| crystal | system | functional | remark | result |
|---|---|---|---|---|
| splitting of the silicon–hydrogen bond of Si(SiH3)(OH)2–H (a cluster mimicking silicon) by the F⁻ anion in water | associative pathway, 3 additional explicit waters, etchant concentration 1 mol/L | PBE0-D3(BJ)/SMD//B3LYP-D4 | this method missed its lab check; the change with temperature is unreliable | log10 of the Eyring rate per bond in s⁻¹ (80 °C, 1 mol/L of etchant) 1.5 |
| aqueous cleavage of the Si-O bond of Si(CH2SiH3)(OH)2-OSiH3 (a cluster model of a low-k film or a silane's monolayer) by acid hydrolysis with H3O⁺ | associative pathway, 3 additional explicit waters, etchant concentration 1 mol/L | ωB97M-V/C-PCM//B3LYP-D4 | this method missed its lab check; the change with temperature is unreliable; probably too high, as the hydronium must stay beside the bond | log10 of the Eyring rate per bond in s⁻¹ (80 °C, 1 mol/L of etchant) -3.5; log10 of the Eyring rate per bond in s⁻¹ (160 °C, 1 mol/L of etchant) -2.3 |
| aqueous oxidation of the Si-H bond of Si(OSiH3)3-H (a cluster model of silicon's native oxide) by HO2⁻ | reactants plus 3 explicit H2O, etchant conc. 1 M, multistep oxidative route | PBE0-D3(BJ)/SMD//B3LYP-D4 | this method missed its lab check; the change with temperature is unreliable | log10 of the Eyring rate per bond in s⁻¹ (80 °C, 1 mol/L of etchant) 3.7 |
| Ta–O bond scission in TaO(OH)2-OTaO(OH)2, a molecular model of Ta2O5, via acidic hydrolysis with H3O⁺ in water | extra explicit H2O: 6, etchant: 1 mol/L, reaction type: hydrolysis | LC-ωPBE-D3(BJ)/SMD//B3LYP-D4 | this method missed its lab check; the change with temperature is unreliable; the metal has fewer neighbors than in many solids, so may react far more easily than its film; the metal may hold too few waters; ωB97M-V's barriers on metals are below measured ones; forms with a further bridge, which can be much lower, were left out | log10 of the Eyring rate per bond in s⁻¹ (80 °C, 1 mol/L of etchant) -2.7; log10 of the Eyring rate per bond in s⁻¹ (160 °C, 1 mol/L of etchant) -0.1 |
| the aqueous cleavage of the Si-O bond of Si(OSiH3)(OH)2-OSiH3 (a cluster model of SiO2) by H3PO4 | 3 further explicit waters, etchant at 1 mol/L, associative path | ωB97M-V/C-PCM//B3LYP-D4 | this method missed its lab check; the change with temperature is unreliable | log10 of the Eyring rate per bond in s⁻¹ (80 °C, 1 mol/L of etchant) 0.6; log10 of the Eyring rate per bond in s⁻¹ (160 °C, 1 mol/L of etchant) 0.6 |
| aqueous cleavage of the Si-O bond of Si(OH)2-O in the ring Si(OH)2O(Si(OH)2O)3 (a cluster model of SiO2) by water (helped by H3PO4) | associative pathway, 3 additional explicit waters, etchant concentration 1 mol/L | ωB97M-V/C-PCM//B3LYP-D4 | this method missed its lab check; the change with temperature is unreliable | log10 of the Eyring rate per bond in s⁻¹ (80 °C, 1 mol/L of etchant) 0.6; log10 of the Eyring rate per bond in s⁻¹ (160 °C, 1 mol/L of etchant) 1.1 |
| aqueous cleavage of the Si-O bond of Si(OSi(OH)3)2F-OSi(OH)3 (a cluster model of SiO2) by water (helped by H3PO4) | associative pathway, 3 additional explicit waters, etchant concentration 1 mol/L | PBE0-D3(BJ)/SMD//B3LYP-D4 | this method missed its lab check; the change with temperature is unreliable | log10 of the Eyring rate per bond in s⁻¹ (80 °C, 1 mol/L of etchant) 1.2; log10 of the Eyring rate per bond in s⁻¹ (160 °C, 1 mol/L of etchant) 0.9 |
| the aqueous cleavage of the Si-O bond of Si(NHSiH3)(OSiH3)(OH)-OSiH3 (a cluster model of silicon oxynitride) by water | 3 further explicit waters, in pure water, associative path | ωB97M-V/C-PCM//B3LYP-D4 | this method missed its lab check; the change with temperature is unreliable | log10 of the Eyring rate per bond in s⁻¹ (80 °C, in pure water) -2.4; log10 of the Eyring rate per bond in s⁻¹ (160 °C, in pure water) -1.5 |
| attack of H3PO4 on Si(OH)3-OZr(OH)3 (a cluster representing zirconium silicate) that breaks the Si–O bond in water | associative pathway, 3 additional explicit waters, etchant concentration 1 mol/L | PBE0-D3(BJ)/SMD//B3LYP-D4 | this method missed its lab check; the change with temperature is unreliable; the metal has fewer neighbors than in many solids, so may react far more easily than its film; the metal may hold too few waters; forms with a further bridge, which can be much lower, were left out | log10 of the Eyring rate per bond in s⁻¹ (80 °C, 1 mol/L of etchant) 1.7; log10 of the Eyring rate per bond in s⁻¹ (160 °C, 1 mol/L of etchant) 3.7 |
| H3PO4-assisted Si(NH2)2F-NHSiH3 + H2O reaction (aqueous Si–N cleavage, silicon nitride cluster model) | associative pathway, 3 additional explicit waters, etchant concentration 1 mol/L | ωB97M-V/C-PCM//B3LYP-D4 | this method missed its lab check; the change with temperature is unreliable; probably overstates the barrier, as another protonated group would leave first; ωB97M-V's Si-N barriers are far below those from measured etch rates | log10 of the Eyring rate per bond in s⁻¹ (80 °C, 1 mol/L of etchant) -0.6; log10 of the Eyring rate per bond in s⁻¹ (160 °C, 1 mol/L of etchant) 1.9 |
| aqueous oxidation of the Si-Si bond of Si(AsH2)(SiH3)(OH)-SiH3 (a cluster model of silicon with arsenic) by HO2⁻ | reactants plus 3 explicit H2O, etchant conc. 1 M, multistep oxidative route | LC-ωPBE-D3(BJ)/SMD//B3LYP-D4 | this method missed its lab check; the change with temperature is unreliable | log10 of the Eyring rate per bond in s⁻¹ (80 °C, 1 mol/L of etchant) 5.3 |
| the aqueous cleavage of the Si-Si bond of SiH(SiH3)(OH)-SiH3 (a cluster model of silicon) by HF | 3 further explicit waters, etchant at 1 mol/L, associative path | LC-ωPBE-D3(BJ)/SMD//B3LYP-D4 | this method missed its lab check; the change with temperature is unreliable | log10 of the Eyring rate per bond in s⁻¹ (80 °C, 1 mol/L of etchant) -3.7 |
| aqueous cleavage of the Si-O bond of Si(OH)2-O in the ring Si(OH)2O(Si(OH)2O) (a cluster model of strained SiO2) by OH⁻ | associative pathway, 3 additional explicit waters, etchant concentration 1 mol/L | DLPNO-CCSD(T)/CBS//B3LYP-D4 plus ωB97M-V/SMD solvation | this method missed its lab check; the change with temperature is unreliable | log10 of the Eyring rate per bond in s⁻¹ (80 °C, 1 mol/L of etchant) 5.5 |
| Si–F bond scission by OH⁻(aq) in the Si(SiH3)3–F cluster representing a halogen-etched Si surface | no further explicit waters, etchant at 1 mol/L, associative path | LC-ωPBE-D3(BJ)/SMD//B3LYP-D4 | this method missed its lab check; the change with temperature is unreliable; with so few waters the separated reactants lie too high, so the etchant seems too reactive | log10 of the Eyring rate per bond in s⁻¹ (80 °C, 1 mol/L of etchant) 8.5 |
| aqueous oxidation of the Si-Si bond of SiH2(OH)-SiH2BH3⁻ (a cluster model of boron-doped silicon) by HO2⁻ | reactants plus 3 explicit H2O, etchant conc. 1 M, multistep oxidative route | DLPNO-CCSD(T)/CBS//B3LYP-D4 plus ωB97M-V/SMD solvation | this method missed its lab check; the change with temperature is unreliable; continuum solvation is poor at so high a charge | log10 of the Eyring rate per bond in s⁻¹ (80 °C, 1 mol/L of etchant) 5.1 |
| aqueous cleavage of the Ti-N bond of Ti(OOH)(OH)2-NHTi(OH)3 (a cluster model of titanium nitride in peroxide) by OH⁻ | extra explicit H2O: 3, etchant: 1 mol/L, reaction type: hydrolysis | PBE0-D3(BJ)/SMD//B3LYP-D4 | this method missed its lab check; the change with temperature is unreliable; the metal has fewer neighbors than in many solids, so may react far more easily than its film; the metal may hold too few waters; ωB97M-V's barriers on metals are below measured ones; forms with a further bridge, which can be much lower, were left out | log10 of the Eyring rate per bond in s⁻¹ (80 °C, 1 mol/L of etchant) 11.6 |
| aqueous reaction SiH-NH + H2O (Si–N cleavage, assisted by H3PO4) at a corner of the Si3N4 model cage Si4(NH)6 with H termination of the other corners | associative pathway, 3 additional explicit waters, etchant concentration 1 mol/L | LC-ωPBE-D3(BJ)/SMD//B3LYP-D4 | this method missed its lab check; the change with temperature is unreliable; rough, as its top isn't a saddle; ωB97M-V's Si-N barriers are far below those from measured etch rates | log10 of the Eyring rate per bond in s⁻¹ (80 °C, 1 mol/L of etchant) 10.8; log10 of the Eyring rate per bond in s⁻¹ (160 °C, 1 mol/L of etchant) 10.3 |
| Si(NH2)2F-NH2 + H3O⁺ acid hydrolysis reaction in water (Si–N cleavage, silicon nitride cluster model) | associative pathway, 3 additional explicit waters, etchant concentration 1 mol/L | ωB97M-V/C-PCM//B3LYP-D4 | this method missed its lab check; the change with temperature is unreliable; ωB97M-V's Si-N barriers are far below those from measured etch rates | log10 of the Eyring rate per bond in s⁻¹ (80 °C, 1 mol/L of etchant) 5.0; log10 of the Eyring rate per bond in s⁻¹ (160 °C, 1 mol/L of etchant) 6.1 |
| Ge-H bond cleavage in Ge(SiH3)(OH)2-H (a cluster model of SiGe) by F⁻ in aqueous solution | associative pathway, 3 additional explicit waters, etchant concentration 1 mol/L | PBE0-D3(BJ)/SMD//B3LYP-D4 | this method missed its lab check; the change with temperature is unreliable; ωB97M-V's barriers for Ge and SiGe are far above those from measured etch rates | log10 of the Eyring rate per bond in s⁻¹ (80 °C, 1 mol/L of etchant) -7.4 |
| the aqueous cleavage of the Si-C bond of Si(OH)F2-CH2SiH3 (a cluster model of SiC or SiCO) by F⁻ | 3 further explicit waters, etchant at 1 mol/L, associative path | PBE0-D3(BJ)/SMD//B3LYP-D4 | this method missed its lab check; the change with temperature is unreliable | log10 of the Eyring rate per bond in s⁻¹ (80 °C, 1 mol/L of etchant) -9.5 |
| Si–Si bond rupture in aqueous medium with HF2⁻ as the etching species (silicon represented by the cluster Si(OH)3–SiH3) | associative pathway, 3 additional explicit waters, etchant concentration 1 mol/L | LC-ωPBE-D3(BJ)/SMD//B3LYP-D4 | this method missed its lab check; the change with temperature is unreliable | log10 of the Eyring rate per bond in s⁻¹ (80 °C, 1 mol/L of etchant) 1.3 |
| aqueous cleavage of the Sn-O bond of Sn(OH)3-OZn(OH)(H2O)2 (a cluster model of an oxide of In, Ga, Zn or Sn, such as IGZO or ITO) by OH⁻ | extra explicit H2O: 3, etchant: 1 mol/L, reaction type: hydrolysis | PBE0-D3(BJ)/SMD//B3LYP-D4 | this method missed its lab check; the change with temperature is unreliable; the metal has fewer neighbors than in many solids, so may react far more easily than its film; the metal may hold too few waters; ωB97M-V's barriers on metals are below measured ones; forms with a further bridge, which can be much lower, were left out | log10 of the Eyring rate per bond in s⁻¹ (80 °C, 1 mol/L of etchant) 5.4 |
| aqueous cleavage of the Si-O bond of Si(OH)-O at a corner of the cage Si4O6, whose other corners bear H (a cluster model of SiO2) by F⁻ | associative pathway, 3 additional explicit waters, etchant concentration 1 mol/L | r2SCAN-D4/SMD//B3LYP-D4 | this method missed its lab check; the change with temperature is unreliable | log10 of the Eyring rate per bond in s⁻¹ (80 °C, 1 mol/L of etchant) 7.0 |
| water-induced Si–Si bond scission in the SiH(SiH3)(OH)-SiH3 cluster model of silicon in aqueous solution | extra explicit H2O: 3, medium: pure water, mechanism: associative | r2SCAN-D4/SMD//B3LYP-D4 | this method missed its lab check; the change with temperature is unreliable | log10 of the Eyring rate per bond in s⁻¹ (80 °C, in pure water) -3.2; log10 of the Eyring rate per bond in s⁻¹ (160 °C, in pure water) -1.8 |